Calculated properties

Formula, Space group, System, Theory, Result
monoclinic SnTiCa2O6, P2_1/c, -, DFT-HSE06, net spin moment 0.00 Bohr magnetons per atom
monoclinic Al2Cu2Se3S, C2, manganese replacing aluminum (Mn_{Al}), "r²SCAN, against HSE06's band edges", "acceptor ionization energy 0.19 eV; deepest defect transition level, from the nearer of the VBM and CBM 0.19 eV; defect luminescence band maximum 2.19 eV; classical capture barrier height in the configuration coordinate diagram 14.57 eV"
FeNi3Be2, P4/mmm, -, DFT-r2SCAN, heat of formation -0.33 eV/atom
triclinic Ta8Ti7LaC16, P-1, (132) surface, DFT-r2SCAN, surface energy γ 1.28 J m-2